According to ωB97X-D3(BJ), the bimolecular gas-phase abstraction step O + AlH(CH₃)₂ → AlH(CH₂)(CH₃) + OH has a Hirshfeld charge of Al in the first product of 0.52 e, a r_O–H (new bond in product 2) of 0.98 Å, an O–H Mayer bond order in the second product (new bond) of 0.99 and a partial atomic charge of oxygen in the second product (Hirshfeld method) of -0.17 e.

According to r2SCAN meta-GGA, interstitial Re in amorphous W₃₉Si₂₃N₃₈ (seeded in the largest open-volume sites and relaxed, site-averaged) (remark: a learned potential made the glass) has a Bader charge of Re at the saddle point of the lowest-barrier hop of -0.04 e, a Re Bader volume in the transition state for the lowest-barrier migration hop of 18.0 Å^3, a local magnetic moment of Re at the transition state of the lowest-barrier jump of 0 μ_B and a nearest-neighbour distance of Re at the saddle point of the lowest-barrier hop of 2.05 Å.

According to ωB97M-V/C-PCM//B3LYP-D4, the reaction in which aqueous H₂O₂ retains its O–O bond while splitting the Ti–N bond of a TiF₃-NH₂ cluster mimicking an oxidized titanium nitride surface (with 3 extra explicit water molecules and 1 M etchant, route where the new group first attaches to the metal) (remark: this method missed its lab check; the metal has fewer neighbors than in many solids, so may react far more easily than its film; the metal may hold too few waters; ωB97M-V's barriers on metals are below measured ones) has an overall free-energy barrier ΔG‡ (25 °C, largest climb from the reactants or any earlier minimum) of 39.7 kJ mol⁻¹ and a base-10 logarithm of the per-bond Eyring rate in s⁻¹ at 25 °C and an etchant concentration of 1 mol L⁻¹ of 5.8.

At the r2SCAN with a full core hole level, an O atom (of a hydroxyl; neighbours Zn at 2.05 Å (which has 4 O), Zn at 2.06 Å (4 O), Zn at 2.09 Å (4 O); H at 1.005 Å; 1.0 Å from the defect) at interstitial H (charge +1; as a hydroxyl; nearest metals Zn at 2.3 Å, Zn at 2.4 Å, Zn at 2.8 Å, Zn at 2.9 Å and In at 2.9 Å) in amorphous In-Ga-Zn oxide (In:Ga:Zn = 1:3:6) (1 eV broadening, energy scale calibrated to ZnO's measured peak) (remark: such values missed their lab check; a learned potential made the glass) shows an O K-edge absorption onset at a cross section of 0.25 Mb of 533.49 eV, an O K-edge absorption centroid position in the 528–548 eV window of 539.48 eV, an O K-edge XAS peak position (1st of 3 peaks) of 537.1 eV, an O K-edge absorption peak energy (2nd of 3 peaks) of 539.2 eV and an E_peak (O K-edge absorption, peak 3 of 3) of 546.1 eV.

According to DD-PBE0 on HSE06 geometries, an iron substitutional on lanthanum in A-type lanthanum sesquioxide (charge +3, spin 2, about C1 symmetry, nucleus: O with 1 Fe at 1.73 Å and 3 La at 2.65 to 2.79 Å, 1.73 Å from the atom with the most spin) (remark: this charge is never the stable one; a lower, rearranged state exists) has an isotropic part of the ¹⁷O hyperfine tensor of -10.1 MHz, a ¹⁷O dipolar hyperfine coupling T (A∥ = a_iso + 2T) of -5.16 MHz and a net spin within the atom's Voronoi cell of 0.166 electrons.

According to r2SCAN ΔSCF on r2SCAN+rVV10 geometries, an O atom (in C3H8O2Ti; bonded to C and Ti) of the adsorbed product of the step (O)2Ti(OiPr)2* + H2O → (O)2Ti(OH)(OiPr)* + iPrOH (earlier: Ti(OiPr)4 binds at O-H and loses OiPr as iPrOH, then the grafted group loses OiPr as iPrOH to another O-H) on hydroxylated anatase TiO2(001), with 4.7 terminal OH per nm² (coverage 0.78 per nm²) (remark: not checked against measurements; the real surface's full reconstruction is left out; the product may have lower forms) has a core-electron binding-energy shift of O 1s relative to O bonded to C and Ti in Ti(OiPr)4 vapour of 0.16 eV, an initial-state part of the O 1s shift (relative to O bonded to C and Ti in gaseous Ti(OiPr)4) of 1.20 eV and a final-state (screening) part of the O 1s shift (relative to O bonded to C and Ti in gaseous Ti(OiPr)4) of -1.04 eV.

According to r2SCAN meta-GGA, silicon(IV) oxide (No. 92) (low-cristobalite structure, sheared along [100] on the (010) plane, other five stress components relaxed) (remark: not checked against measurements; approximate; only a few wavevectors were tested) has an ideal strength (true stress, limited by elastic instability) of 16.1 GPa and a critical engineering shear strain γc for the first lattice instability of 53.3 %.

At the r2SCAN+rVV10 level, the band of the antisymmetric C-H stretch of CH3 bonded to Si (6 modes per cell) at the reacting site after the step SiMe3(NMe2) → SiMe3* + NMe2* on bare Rh(111) surface (1.0 nm² surface cell) (remark: such values missed their lab check in r2SCAN+rVV10; the product may have lower forms) shows a min. harmonic freq. in the band of 3032 cm^-1 and a harmonic wave number of the uppermost mode in the band of 3078 cm^-1.

According to HSE06 hybrid DFT, an O atom (bonded to 2 Si at 1.62 to 1.64 Å and 1 In at 2.48 Å; 5.0 Å from the defect's centre; 0.5 Å into the amorphous SiO2 from the interface) at an O vacancy (charge 0; 2.9 Å into the amorphous SiO2 from the interface) in a stack of bilayer model 2 of a-SiO₂ on top of a-InGaZnO₄ (remark: one small model of the interface; includes a wider rearrangement of the stack; atoms move off their sites; the carrier is trapped on other atoms nearby) has a ground-state IAO charge of O of -0.90 e.

At the HISS level, an O vacancy with added 2 H near the interface of amorphous Al2O3 on ZnO(11-20) (0.5 Å deep in ZnO, measured from interface 1) (remark: one site in one model; a metastable level in HSE06; the same calculation in HSE06 missed its lab check) shows an Et − Ev (+1/0), ZnO of 1.48 eV.

According to DD-PBE0 on HSE06 geometries, N on O's site next to Si on Hf's site in HfO2 (Pca21) (charge 0, spin 1/2, on the O site with 3 Hf at a mean 2.10 Å, about C1 symmetry, nucleus: Hf with 6 O at 2.10 to 2.22 Å and 1 N at 2.24 Å, 2.24 Å from the atom with the most spin) (remark: this charge is never the stable one; the electron may be partly the host's own; the isotropic part lacks core polarization) has an isotropic hyperfine coupling constant of ¹⁷⁷Hf of -20.7 MHz and a ¹⁷⁷Hf anisotropic hyperfine parameter b (A∥ = a + 2b) of -0.64 MHz.

At the HISS level, an O vacancy with 2 La in place of 2 Hf beside it near the interface of amorphous HfO2 on amorphous InGaZnO4 (5.7 Å into the amorphous HfO2 from interface 1) (remark: one site in one model; a metastable level in HSE06; involves a charge at which the stack's own anions bond to each other; the same calculation in HSE06 missed its lab check) shows a +2/+1 CTL referenced to the VBM of amorphous InGaZnO₄ of 2.94 eV.

According to r2SCAN meta-GGA, the Si vacancy (V_Si) near the Al₂O₃/4H-SiC(0001) interface (5.9 Å into the 4H-SiC from interface 1, the Si face, (0001), of 4H-SiC against Al2O3, at a site bonded to 4 C, Fermi level at the VBM of 4H-SiC, against Si) (remark: one site in one model; not checked against measurements) has a defect formation energy E_f for q = -1 of 8.59 eV, a defect formation energy E_f for q = -2 of 10.62 eV, a defect formation energy E_f for q = -3 of 12.96 eV and a defect formation energy E_f for q = -4 of 15.79 eV.

According to G0W0@ωB97X-D3(BJ)//ωB97X-D3(BJ), gaseous [AlF3]2 (name: aluminium trifluoride dimer) has a binding energy of occupied level 1, counted from the highest, with levels of like energy grouped of 15.8 eV.

According to r2SCAN meta-GGA, GeTe (R3m) (polar rhombohedral structure, in biaxial tension in (11-20), equal strains in the plane, free along its normal) (remark: past the first instability in r2SCAN) has a d(Ge–Te) of the most stretched bond at biaxial strain ε = 8% of 3.680 Å, a d(Ge–Te) of the most stretched bond at biaxial strain ε = 10% of 3.769 Å, a d(Ge–Te) of the most stretched bond at biaxial strain ε = 12% of 3.850 Å, a d(Ge–Te) of the most stretched bond at biaxial strain ε = 14% of 3.929 Å and a d(Ge–Te) of the most stretched bond at biaxial strain ε = 16% of 4.004 Å.

According to HSE06 ΔSCF, a Hf atom (bonded to 5 O at 1.91 to 2.18 Å; 3.5 Å from the defect's centre; 2.8 Å into the amorphous Hf0.5Zr0.5O2 from the SiO2/Hf0.5Zr0.5O2 interface nearest the channel's lower face) at interstitial H (charge +1; 1.0 Å into the amorphous Hf0.5Zr0.5O2 from the SiO2/Hf0.5Zr0.5O2 interface nearest the channel's lower face) in a stack of Si(001)/SiO₂/Hf₀.₅Zr₀.₅O₂ stack (remark: atoms' shifts narrowly missed their lab check; one small model of the interface; without the defect, a final state kept from drawing electrons into an empty level; a final state kept from drawing electrons into an empty level; the frozen core made Hf's shifts 21% too large in test molecules) has a XPS binding-energy shift of Hf 4f from the same atom's defect-free value of 0.22 eV.